Computed values

According to PBEsol, the hcp Ru (10-13)[1-210] symmetrical tilt grain boundary containing Ta (1.5 solutes per nm² of boundary) (remark: the same calculation in r2SCAN missed its lab check) has a segregation energy from its most stable site in bulk Ru (negative if bound) (most stable site) of -0.61 eV.

At the ωB97M-V/SMD//B3LYP-D4 level, the aqueous oxidation of the Si-Si bond of Si(SiH3)2(OH)-SiH3 (a cluster model of silicon) by Cl2 (3 further explicit waters, etchant at 1 mol/L, one-step oxidation) (remark: this method missed its lab check) shows a Gibbs energy barrier at 25 °C (largest rise from the reactants or any minimum reached first) of 73.1 kJ/mol, a log10 of the Eyring rate per bond in s⁻¹ (25 °C, 1 mol/L of etchant) of 0.0 and a log10 of the second-order Eyring rate constant per bond in L mol⁻¹ s⁻¹ (25 °C, dilute limit) of 0.0.

According to PBEsol, a single Ru adatom on Mo(211) (remark: the same calculation in r2SCAN+rVV10 missed its lab check on metal adatoms) has an adsorption energy from the free atom (negative if bound) of -7.361 eV.

At the r²SCAN-D4//ωB97X-D3(BJ) level, dissociative ionization of gaseous Co(SiCl3)(CO)3 by electron impact to give Co(SiCl3)(CO)2 + CO⁺ + 2 e⁻ (remark: not checked against measurements; the double hybrid and the other functionals disagree; a ground state's spin is unsure) shows a thermochemical threshold energy at 0 K of 15.93 eV.

According to PBEsol on r²SCAN geometries, the model's 8 Zr atoms bonded to five O and one N in the monoclinic ZrO2(010) in a stack of monoclinic ZrO2(010) slab contacted on both sides by TiN(001) (remark: atoms' shifts narrowly missed their lab check; one small model of the interface; the stack has a lower, rebuilt form; the stack's own moments are left out; the shift's zero is unsure by a few tenths of an eV) has a mean initial-state Zr 3d binding-energy shift (relative to the mean line 3 to 5.5 Å from the metal in the monoclinic ZrO2(010)) of -0.38 eV, a lowest initial-state Zr 3d binding-energy shift (relative to the mean line 3 to 5.5 Å from the metal in the monoclinic ZrO2(010)) of -0.74 eV and a highest initial-state Zr 3d binding-energy shift (relative to the mean line 3 to 5.5 Å from the metal in the monoclinic ZrO2(010)) of 0.20 eV.

According to r2SCAN, an O atom (of a hydroxyl; neighbours Ga at 1.93 Å (which has 4 O), In at 2.25 Å (5 O), Zn at 2.27 Å (4 O); H at 1.018 Å; 1.02 Å from the defect) at interstitial H (charge -1; as a hydroxyl; nearest metals Zn at 2.4 Å, Ga at 2.5 Å, In at 2.6 Å, In at 2.7 Å and Zn at 3.0 Å) in amorphous InGaZnO4 (cooled at 3 K/ps) (remark: not checked against measurements; a learned potential made the glass; it may ionize in a larger cell; metals trap two of the electrons, and in HSE06 such forms are almost never as stable as charge +1; includes a lasting rearrangement of the glass; without the cell's charged background, about 0.2 eV higher per unit of positive charge; with the core hole its sign may differ) has an initial-state O 1s binding-energy shift (relative to its element's mean in the defect-free film) of 1.22 eV and an initial-state O 1s binding-energy shift (relative to the same atom without the defect) of 0.54 eV.

At the HSE06-D3(BJ)//r²SCAN+rVV10 level, the etch reaction ZrF4(s) + 2 NH3(g) → ZrF4(NH3)2(g) of ZrF4 bulk (C2/c) (remark: only r2SCAN+rVV10 has a lab check's verdict) shows an overall reaction energy per atom removed of 0.50 eV.

At the r2SCAN level, an O atom (bonded to 2 In and 1 Zn at 1.96 to 2.07 Å) in amorphous In-Ga-Zn oxide (In:Ga:Zn = 3:2:1) (defect-free, quenched sample 2) (remark: such values missed their lab check; a learned potential made the glass) shows a quadrupole coupling C_Q of ¹⁷O of 5.07 MHz and a field-gradient asymmetry η of 0.63.

At the r2SCAN level, the Σ29 (520)[001] symmetric tilt grain boundary in fluorite CoSi2 (remark: not checked against measurements) shows a work of cleaving the perfect crystal on the boundary's planes of 4.67 J/m².

At the r²SCAN+rVV10 level, a freestanding (001)-oriented film of θ-phase Al2O3 (C2/m, 6 cation layers thick) (indexed on a 11.8 × 2.9 × 5.6 Å cell, 2×1 cell, with 1 × (O added as a peroxide) on each face per 34 Å² cell) (remark: not checked against measurements) shows a change from the bulk in the spacing between cation layers 1 and 2 (counted from the surface, mean of both faces) of 1.6 %, a change from the bulk in the spacing between cation layers 2 and 3 (counted from the surface, mean of both faces) of 0.0 % and a change from the bulk in the spacing between cation layers 3 and 4 (counted from the surface, mean of both faces) of -0.2 %.

At the ωB97M-V/SMD//B3LYP-D4 with 12 explicit outer waters plus a DLPNO-CCSD(T) correction found without them level, the aqueous half-reaction [PtCl2(OH)2(H2O)2] + 2 H⁺ + 2 e⁻ ⇌ [PtCl2(H2O)2] + 2 H2O (remark: the method's mean absolute error on like measurements is 0.09 V) shows a standard reduction potential vs SHE of 1.11 V.

According to LDA, zinc and titanium co-doped AlN, hexagonal BN-like polymorph with planarity enforced, 4.17% and 4.17% of cation sites respectively (no applied stress, one SQS realization with cell contents Al44Zn2Ti2N48) (remark: the same calculation in HSE06 missed its lab check) has a calculated band gap (counting any defect levels) of 1.8 eV.